Simulation summary

interstitial H in amorphous In-Sn oxide (In:Sn = 9:1), Fermi level at the conduction band minimum, against ½H2; HSE06 (relaxed in HSE06) (remark: a learned potential made the glass; the activation energy is too high, to judge by measurements on In-Ga-Zn oxides); standard deviation over samples of the lowest formation energy plus long-range migration barrier, charge +1 0.11 eV
Nb on Hf's site near the interface of monoclinic HfO2(001) on amorphous SiO2, 1.0 Å into the monoclinic HfO2 from interface 2, at a site bonded to 7 O; hybrid DFT (HSE06) (remark: one site in one model); total spin magnetization in charge state -1 2 μ_B; nearest-neighbour distance of the Nb atom (Nb–O), q = -1 1.983 Å; intrinsic atomic orbital charge, Nb atom, q = -1 1.33 e; Hirshfeld spin moment of the Nb atom carrying the most spin, charge state -1 1.46 μ_B
HZO (HfZrO4) [Pc], H interstitial next to Mg substituting for Hf, net spin 1 μB at charge 0 and 0 μB at charge -1, in a metastable form at charge 0; DFT (r2SCAN) (remark: one charge is never the lowest (negative U)); total mass-weighted distortion ΔQ (0/-1) 3.66 amu^½ Å; maximum atomic displacement between charge states 0 and -1 0.55 Å
Mo3Si [Pm-3n], Pd on Si's site, rich limits set by the pure elements or spontaneous vacancies, ignoring other compounds; DFT (r2SCAN) (remark: not checked against measurements); heat of solution of bulk palladium at the Mo-rich limit 0.22 eV; heat of solution of bulk palladium at the Si-rich limit 1.54 eV
non-crystalline In-Zn oxide of metal composition In:Zn = 5:1, In atom (bonded to 5 O; 2.83 Å from the defect) at interstitial H (charge -1; as a hydroxyl; nearest metals In at 2.6 Å, In at 2.8 Å, In at 2.8 Å, In at 2.8 Å and In at 2.8 Å); LAK on r²SCAN geometries (remark: such values missed their lab check, which had only other elements; a learned potential made the glass; it may ionize in a larger cell; metals trap two of the electrons, and in HSE06 such forms are almost never as stable as charge +1; includes a lasting rearrangement of the glass; the sign means little, as η is near 1); ¹¹⁵In quadrupole coupling C_Q (eQV_zz/h) -152 MHz
amorphous Ga-Zn oxide (Ga:Zn = 1:5), Ga atom (bonded to 4 O; 3.22 Å from the defect) at an O vacancy with one H 2.4 Å away (charge -1; as H on metal; the missing O was bonded to 4 Zn; the metals nearest to the vacant site are Zn at 1.6 Å, Zn at 1.6 Å, Zn at 1.8 Å, Zn at 2.3 Å and Zn at 3.2 Å); HSE06 on r²SCAN geometries (remark: such values missed their lab check; a learned potential made the glass; the structure isn't a minimum in HSE06; it may ionize in a larger cell; metals trap two of the electrons, and in HSE06 such forms are almost never as stable as charge +1); ⁷¹Ga quadrupolar coupling constant C_Q -15.3 MHz
quartz (silicon dioxide) [P3_221], Sn substituting for Si next to Sn substituting for Si, charge -1, spin 1/2, about C1 symmetry, nucleus: O with 2 Sn at 1.97 to 2.03 Å, with the most spin; r²SCAN on HSE06 geometries (remark: a lower, rearranged state exists); eQV_zz/h at the ¹⁷O nucleus 5.72 MHz; site spin magnetisation (Voronoi-cell integration) 0.344 electrons
OsSi [Pm-3m], free-standing 1.78 nm thick (111) film, 21 atomic layers, both faces Si-terminated, 300 K, current along [1-21]; PBEsol on rescaled r²SCAN geometries (remark: not checked against measurements); ballistic conductance per unit width 11.2 G₀/nm; specific ballistic conductance Gb/A 0.488 ×10¹⁵ S/m²; Sharvin conductance per unit area relative to the bulk value 1.02; conductivity relative to bulk at the same constant relaxation time 0.701
amorphous multicomponent oxide with In, Ga and Zn cations in a mole ratio of 1:4:1, Ga atom (bonded to 4 O at 1.80 to 1.87 Å) (the higher in coupling of 2 such), defect-free, quenched sample 6; DFT (r2SCAN) (remark: such values missed their lab check; a learned potential made the glass); ⁷¹Ga quadrupolar coupling constant C_Q 18.1 MHz; asymmetry parameter η of the electric field gradient tensor 0.22
AlN(0001) slab with three F adatoms per four first-layer Al atoms, surface F atom (bonded to Al; 0.1 Å below the adsorbate-free surface's top heavy atom; F-Al 1.68 Å) beside intact adsorbed SiH4, coverage 1.00 per nm²; HSE06 ΔSCF on r²SCAN+rVV10 geometries (remark: its lab check passed, but had no case like this; the slab has an unscreened polarization field; the slab's own field lowers the top's lines by roughly 0.55 eV against the substrate's; a bond of the surface opens); EB(F 1s) (adsorbate-free surface E_vac = 0, calibrated to one experimental line) 690.67 eV
monoclinic hafnia, vanadium substituting for Hf, charge -2, spin 3/2, about C1 symmetry, nucleus: O with 3 Hf at 2.07 to 2.12 Å, 2.67 Å from the atom with the most spin; hybrid DFT (HSE06); site-projected net spin of p character (PAW sphere) 0.012 electrons
one Br atom on free-standing graphene with a divacancy whose 4 rim atoms each carry one H, where it lands; r²SCAN+rVV10 (remark: within the noise); 2nd highest guest harmonic frequency in the rigid-sheet approximation 68 cm^-1; harmonic frequency of the adsorbate's 3rd highest mode (substrate held fixed) 65 cm^-1
fully passivated Si(100)-2×1 with one OH on each dimer atom along one side of the row and one H on each along the other, band of the Si-O stretch of OH bonded to Si (one mode per cell) at the reacting site after the step O-H* + O-MoO2Cl* → (O)2MoO2* + HCl (earlier: MoO2Cl2 binds at O-H and loses Cl as HCl), 1.2 nm² cell; DFT (PBEsol) (remark: the product may have lower forms); ω_harm 779 cm^-1
reaction ZrCp2Cl2* + AlH2* → ZrCp2Cl* + AlH2Cl* on Al-terminated D023-ZrAl3(110); r²SCAN+rVV10//rev-vdW-DF2 (remark: the same calculation in rev-vdW-DF2 missed its lab check; the path may rise further; only an estimate, as no saddle converged); ETS − EIS, with the reactants adsorbed separately as the initial state 0.27 eV
bare Pd(111) surface, C atom (in C6H18N3Si; bonded to 3 H and N; 4.7 Å above the adsorbate-free surface's top heavy atom; one of 5 alike) of reacted SiH(NMe2)3 (split into C6H18N3Si (on Pd) and H (on Pd)), coverage 0.95 per nm²; RPBE ΔSCF on r²SCAN+rVV10 geometries (remark: not checked against measurements; other products may be lower; the hole is probably overscreened in this small cell; a charge-transfer final state, so the main line may lie higher); C 1s CLS (ref.: C bonded to 3 H and N in SiH(NMe2)3 gas, WF of adsorbate-free surface added) 0.11 eV
bare β-Si3N4 (0001) surface, O atom (bonded to H and O, and to Si of the surface) of intact adsorbed H2O2, coverage 0.67 per nm²; r²SCAN ΔSCF on r²SCAN+rVV10 geometries (remark: its lab check passed, but had no case like this; the surface is metastable, as it has a lower form; at best metastable, as a reacted form is lower; less sure, as electrons probably drifted into a level that the hole pulls down); EB(O 1s) (adsorbate-free surface E_vac = 0, calibrated to one experimental line) 541.05 eV
CdSe [P63mc], wurtzite structure, in shear on (0001) along [2-1-10], other stresses relaxed; RPBE; τ_true at shear strain γ = 21% 2.23 GPa; τ_true at shear strain γ = 24.5% 2.44 GPa; τ_true at shear strain γ = 28% 2.57 GPa; τ_true at shear strain γ = 31.5% 2.61 GPa; τ_true at shear strain γ = 35% 2.55 GPa
near-interface oxygen vacancy in the a-Al2O3/SnO(001) stack, 0.8 Å into the amorphous Al2O3 from interface 2, at a site bonded to 2 Al; HSE06+D3(BJ) (remark: one site in one model; this method missed its lab check); Fermi contact coupling of 27Al at the atom carrying the most spin, charge state +1 525.9 MHz
amorphous In-Zn oxide (In:Zn = 1:2), Zn atom (bonded to 5 O at 2.09 to 2.27 Å), defect-free, quenched sample 5; HSE06 on r²SCAN geometries (remark: such values missed their lab check; a learned potential made the glass); QCC C_Q for Zn-67 19.2 MHz
NO on Ge(100)(2×1) with a single OH and a single H on each dimer, the OH groups aligned on one side of the row, coverage 0.78 per nm², intact; ωB97M-V//r²SCAN+rVV10 (remark: not checked against measurements; at best metastable, as a reacted form is lower in r2SCAN+rVV10); adsorbate binding energy Eb (more negative = stronger binding) -0.22 eV
MgO [Fm-3m], B on Mg's site next to Ti on Mg's site, charge -1, spin 1, about Cs symmetry, nucleus: B with 1 O at 1.35 Å, 1 Ti at 2.17 Å and 2 Mg at 2.51 Å, part of the defect, 2.17 Å from the atom with the most spin; r²SCAN on HSE06 geometries (remark: in a test radical the isotropic part was over 25% off the all-electron value); ¹¹B Fermi contact term A_iso 138 MHz; dipolar hyperfine coupling T of ¹¹B (A∥ = a_iso + 2T) 14.2 MHz
gaseous BMe(CH2Ph), name: (benzyl)(methyl)boron; ωB97M-V//ωB97X-D3(BJ) (remark: not checked against measurements); electron affinity E(optimized neutral) − E(optimized anion) 0.33 eV
Al2O3 on Si(001), O vacancy (charge +2; 6.7 Å into the amorphous Al2O3 from the interface; nearest its centre are Al at 2.2 Å, O at 2.3 Å and O at 2.5 Å) in a stack; PBEsol on HSE06 geometries (remark: atoms' shifts narrowly missed their lab check; one small model of the interface; includes a wider rearrangement of the stack; atoms move off their sites); defect-induced ΔEB(O 1s) (initial state, one atom 2.7 Å from the defect center, higher of 2 distinct values there) 0.87 eV; defect-induced initial-state O 1s CLS of a single atom at 2.8 Å from the centre of the defect 0.88 eV; defect-induced initial-state Al 2p CLS of a single atom at 2.9 Å from the centre of the defect 0.28 eV; defect-induced initial-state O 1s CLS of a single atom at 2.9 Å from the centre of the defect 1.19 eV; defect-induced initial-state O 1s CLS of a single atom at 3.0 Å from the centre of the defect 0.36 eV; defect-induced O 1s core-level binding energy shift (initial-state approximation, single atom at 3.1 Å from the defect centre, lower-valued of 2 groups there) -0.04 eV
HfC [Fm-3m], dissolved Mn, rich limits set by the pure elements or spontaneous vacancies, ignoring other compounds; DFT (r2SCAN) (remark: this method missed its lab check); activation energy for C-vacancy-mediated diffusion at equilibrium under Hf-rich conditions, referenced to the most stable site 4.86 eV; equilibrium activation energy for diffusion by the C vacancy mechanism, relative to its most stable site (C-rich limit) 9.20 eV